According to r2SCAN+rVV10, a trigonal MgI$_2$(01$\bar{1}$1)/cubic Si(110) stack, coincidence cell 2 has a W$_{sep}$ of 0.632 J/m², a minimum distance across the interface d$_{min}$ of 2.56 Å and an interface dipole (ID) of -0.139 eV. At the r2SCAN+rVV10 level, a cubic Sr$_3$SnO(100)/orthorhombic GeSe(001) stack (remark: this method failed a lab check: work of separation) shows a W$_{sep}$ of 1.58 J/m². At the r2SCAN+rVV10 level, CuPd(110) on top of TaN-terminated tungsten carbide-type TaN(10$\bar{1}$1) shows a W$_{sep}$ of 3.20 J/m², a work of adhesion (limited to the metal's work of cohesion) of 3.20 J/m², a Young's contact angle of 50.0 deg and an interfacial distance of 2.12 Å. At the r2SCAN+rVV10 level, a cubic TiN(100)/cubic CuI(100) stack (remark: this method failed a lab check: work of separation) shows a W$_{sep}$ of 0.781 J/m². At the r2SCAN+rVV10 level, a PbFCl-type LaSF(001)/orthorhombic CsPbBr$_3$(010) stack shows a W$_{sep}$ of 0.673 J/m², a minimum distance across the interface d$_{min}$ of 2.74 Å and an interface dipole (ID) of -0.107 eV. According to r2SCAN+rVV10, a cubic BaZrO$_3$(100)/cubic Si(110) stack, coincidence cell 2 has a W$_{sep}$ of 1.07 J/m², a minimum distance across the interface d$_{min}$ of 1.66 Å and an interface dipole (ID) of -1.41 eV. According to r2SCAN+rVV10, an orthorhombic K$_2$Se$_3$(010)/rhombohedral NaLuS$_2$(10$\bar{1}$4) stack, coincidence cell 2 has a W$_{sep}$ of 0.487 J/m², a minimum distance across the interface d$_{min}$ of 2.97 Å and an interface dipole (ID) of -1.25 eV. At the r2SCAN+rVV10 level, P63/mmc WS2(0001) on F-43m GaSb(110), fit 3 shows a W$_{sep}$ of 0.221 J/m², a minimum distance across the interface d$_{min}$ of 3.35 Å and an interface dipole (ID) of 0.127 eV. At the r2SCAN+rVV10 level, a cubic MgSe(100)/tetragonal MgAs$_4$(100) stack, coincidence cell 2 shows a W$_{sep}$ of 0.330 J/m², a minimum distance across the interface d$_{min}$ of 2.71 Å and an interface dipole (ID) of 0.0617 eV. At the r2SCAN+rVV10 level, Ag(111) on Ta2C(01−11) (anti-CdI2 structure) shows a W$_{sep}$ of 2.37 J/m², a work of adhesion (limited to the metal's work of cohesion) of 2.37 J/m², a Young's contact angle of 23.9 deg and an interfacial distance of 2.30 Å. At the r2SCAN+rVV10 level, a body-centered tetragonal In(001)/cubic TmMg(110) stack, coincidence cell 3 shows a W$_{sep}$ of 1.98 J/m², a minimum distance across the interface d$_{min}$ of 3.00 Å and a CPD of 0.216 eV. At the r2SCAN+rVV10 level, a rhombohedral RbErS$_2$(10$\bar{1}$4)/cubic Ge(110) stack shows a W$_{sep}$ of 0.618 J/m², a minimum distance across the interface d$_{min}$ of 2.43 Å and an interface dipole (ID) of -1.82 eV.